Simulation summary

* amorphous SiO2 with 4.1 OH per nm², bis(cyclopentadienyl)dimethylhafnium adsorbed on a full inhibitor layer of trimethoxy(propyl)silane (bound by Si(nPr)(OMe)3 + H* → SiC5H13O2* + CH4O; 2.8 per nm²), 1.45 nm² cell: optB88-vdW//r2SCAN+rVV10 (remark: not checked against measurements; one patch of a glass that a learned potential made; the slab has a lower form) energy of molecular adsorption, with negative values meaning bound -0.83 eV